Simulation summary

| crystal | space group | theory | ΔE_f [eV/atom] | measured |
|---|---|---|---|---|
| PtNb2Te7 | C2/m, monoclinic | r2SCAN+D4 | -0.5 | - |
| yttrium orthoaluminate | P6_3cm, hexagonal | HSE06 | -3.4 | YAlO3 (perovskite, Pnma): formation enthalpy = -1813.4 kJ/mol (298 K) |
| CrCd8Hg3Te12 | P1, triclinic | r2SCAN+rVV10 | -0.4 | - |
| MgY2BaO5 | Pnma, orthorhombic | r2SCAN+rVV10 | -3.5 | - |